First-principles data

CuAu-type InGaAs₂, defect pair of Zn incorporated on the Ga sublattice and Si incorporated on the Ga sublattice, In and Ga in alternate (001) planes (the real alloy is mostly random), charge 0, Cs symmetry, local vibrational mode: the 2nd highest of 3, mainly a stretch of As-Si / HSE06 at r2SCAN's lattice / harmonic mode frequency ω (64-site supercell, Brillouin zone sampled at one point) 351 cm⁻¹
the reaction TiCp2* + H* → Ti(Cp)* + CpH* on Si-terminated C49-TiSi2(021) (axes a < c < b) / RPBE//rev-vdW-DF2 (remark: the surface itself rearranges; the saddle is only one stage's, and another may be higher; DFT didn't follow the whole path) / reaction barrier referenced to the separately adsorbed reactants 1.00 eV
C substituting for Si at the coincidence interface of C54 TiSi2(001) with bcc Ta(110), substituting on the most open Si site, one solute atom per 1.18 nm², matched at 6:15 surface cells, rotated by 10.7°, Ta strained by 1.6% and 0.2%, with a the shortest axis and c the longest / DFT-r2SCAN (remark: not checked against measurements; an idealized interface, with no sites tried inside the Ta; a lower, rearranged form isn't counted) / segregation energy from its most stable form, off the lattice sites beside an empty Si site, in bulk TiSi2 (negative if bound) -1.50 eV
WSi2 in I4/mmm, Y migration by the vacancy mechanism, on W's site, paired with a vacancy of W / DFT-r2SCAN (remark: this method missed its lab check; may not be converged with the cell's size; an upper bound) / activation energy for diffusion with a frozen-in vacancy concentration 5.82 eV
amorphous indium gallium zinc oxide with an atomic ratio of In:Ga:Zn = 4:2:3, O atom (neighbours Zn at 1.98 Å (which has 4 O), Zn at 2.03 Å (4 O), In at 2.10 Å (3 O), In at 2.17 Å (4 O); 2.88 Å from the defect) at an O vacancy holding one H (charge 0; as H on metal; the missing O was bonded to 2 In and 1 Zn; nearest metals Zn at 1.8 Å, In at 1.8 Å, In at 3.3 Å, Ga at 3.5 Å and In at 3.5 Å) / HSE06 on r2SCAN geometries (remark: not checked against measurements; a learned potential made the glass; it may ionize in a larger cell; this form is never the stable one in HSE06) / A_iso(¹⁷O) -79.0 MHz / oxygen-17 principal hyperfine parameter A of smallest magnitude -65.0 MHz / principal value of A(¹⁷O) with the second-largest magnitude -65.0 MHz / ¹⁷O hyperfine coupling A_zz (largest-magnitude principal value) -105 MHz
reaction of HOCl with Ge(OH)₃(SiH₃) in water to give HCl and Ge(OH)₃(OSiH₃), 1 M in pure H2O, no dissociation, no explicit solvent waters / r2SCAN-D4/SMD//B3LYP-D4 (remark: checked against only a few measurements) / free energy of reaction ΔG_r (T = 25 °C) -355.2 kJ mol⁻¹
amorphous-phase Ga₂O₃, O atom (bonded to 3 Ga; 3.81 Å from the defect) at an O vacancy (charge +2; the missing O was bonded to 4 Ga; nearest metals Ga at 2.1 Å, Ga at 2.1 Å, Ga at 2.3 Å, Ga at 2.4 Å and Ga at 3.1 Å) / HSE06 on r2SCAN geometries (remark: such values missed their lab check; a learned potential made the glass) / C_Q(¹⁷O) 5.05 MHz
CH₂CCH(CH₂)O* dissociation to CH₂CH(O)CCH* + H* at the (100) surface of rhodium / r2SCAN+rVV10//rev-vdW-DF2 (remark: not checked against measurements) / ΔE of reaction with adsorbates at infinite separation -0.42 eV